DFT-HSE06 gives the (010) surface of Ba2Cu(OH)6 [P21/c] (ending in H over half a plane of O4H2 and BaH, from the bulk band edges) an ionization potential (IP) of 5.23 eV. DFT-HSE06 gives Ba4 Se3 Si2 Te5 (001) [No. 1] (Ba termination above Te, from the bulk band edges) an ionization potential (IP) of 4.18 eV. DFT-HSE06 predicts that As2 O8 Si1 Sr1 (11-2) [No. 12] (O termination above O, from the bulk band edges) has an ionization potential (IP) of 9.08 eV. DFT-r2SCAN predicts that the (110) surface of Y3Si2O8Cl [Pnma] (ending in 2 O (out of O3Cl) over OCl (out of O3Cl) and O, from the bulk band edges) has an ionization potential (IP) of 7.72 eV. DFT-r2SCAN predicts that the (110) surface of MgZn2BeO4 [I-42m] (ending in MgBeO2 over O, from the bulk band edges) has an ionization potential (IP) of 5.96 eV. DFT-r2SCAN gives Li1 Mo2 O8 Sb1 (10-1) [No. 15] (2 O termination above O, from the bulk band edges) an ionization potential (IP) of 7.48 eV. DFT-HSE06 gives Cd2 O7 P2 (001) [No. 2] (2 O termination above CdO, from the bulk band edges) an ionization potential (IP) of 8.90 eV. DFT-HSE06 gives double perovskite Ca2MnWO6 (001) (O termination above O and MnW, from the bulk band edges) an ionization potential (IP) of 5.97 eV. DFT-HSE06 predicts that the (10-12) surface of Ca3Mg2Cu2As4 [P-3m1] (ending in half a plane of Ca over Cu, from the bulk band edges) has an ionization potential (IP) of 2.95 eV. DFT-HSE06 gives beta-SrCN2 (11-20) (SrCN2 termination above SrCN2, from the bulk band edges) an ionization potential (IP) of 4.93 eV. DFT-HSE06 gives As1 Be2 P3 Sn2 (11-1) [No. 5] (P termination above Sn, from the bulk band edges) an ionization potential (IP) of 5.51 eV. DFT-r2SCAN predicts that Bi2 Cu2 O2 Se1 Te1 (101) [No. 99] (Bi termination above Cu, from the bulk band edges) has an ionization potential (IP) of 3.74 eV.